Simulation summary

Compound	Case	Method	r(Mn–N_amine) [Å]	d_min(Mn–OH2) [Å]	Maximum Mn–O(water) bond length [Å]
[Mn(C₂H₈N₂)(H₂O)₄]²⁺ in aqueous solution	octahedral, sextet, ligand bound by 2 amine N; ligand, in any protonation state: ethylenediamine	B3LYP-D4/C-PCM with no outer waters	2.252	2.233	2.253